{"formula": "hexagonal intermetallic MnAl₆Sn₂", "sg": "P6̄2m", "xc": "LDA (VWN)", "magnetic moment [μB/atom]": 0.0}
{"formula": "SmIn2O4Cl", "sg": "P4/mmm", "case": "on the lattice of SmBi2O4Cl", "xc": "SOGGA", "magnetic moment [μB/atom]": 0.6}
{"formula": "tetragonal intermetallic CrHfPt₆", "sg": "P4/mmm", "xc": "LDA", "magnetic moment [μB/atom]": 0.3}
{"formula": "MnAu5", "sg": "Amm2", "xc": "r²SCAN", "remark": "not the ground state", "magnetic moment [μB/atom]": 0.8}
{"formula": "orthorhombic intermetallic Fe₇Ni", "sg": "Pmmm", "case": "+2% biaxial strain in the (100) plane, other dimensions held", "xc": "GGA-PBEsol", "magnetic moment [μB/atom]": 2.2}
{"formula": "ZrTa2Fe3", "sg": "P4/mmm", "case": "spins alternating (100) planes", "xc": "HSE", "magnetic moment [μB/atom]": 0.0}
{"formula": "hexagonal intermetallic Ba₄Co₂AuZn", "sg": "P6̄m2", "xc": "r²SCAN", "magnetic moment [μB/atom]": 0.4}
{"formula": "tetragonal intermetallic CrRh₄RuAl₂", "sg": "P4/mmm", "xc": "GGA-PBEsol", "magnetic moment [μB/atom]": 0.3}
{"formula": "rhombohedral manganese copper sulfide MnCuS₂", "sg": "R3̄m", "xc": "GGA-PBEsol", "magnetic moment [μB/atom]": 0.5}
{"formula": "MnPb3S2Te2", "sg": "R-3m", "xc": "revTPSS", "magnetic moment [μB/atom]": 0.6}
{"formula": "tetragonal intermetallic IrCo₈", "sg": "I4/mmm", "case": "at 4 GPa", "xc": "GGA-PBEsol", "magnetic moment [μB/atom]": 1.4}
{"formula": "tetragonal intermetallic Sc₂CoIn", "sg": "P4/mmm", "xc": "MGGAC", "remark": "doubtful", "magnetic moment [μB/atom]": 0.3}